DFT results

## Mo3VSe8 (P-6m2, hexagonal)
r²SCAN+D3(BJ) results
atomic volume: 20.5 Å³ per atom

## SmNdMn2Ni8 (Pmmm, orthorhombic)
PBE results
atomic volume: 14.4 Å³ per atom

## BaPd2S4 (P21/m, monoclinic), biaxially strained by -0.8% in the (001) plane
r2SCAN results
atomic volume: 22.3 Å³ per atom

## ZnIn2GeN4 (I-42m, tetragonal)
B1WC results
atomic volume: 13.1 Å³ per atom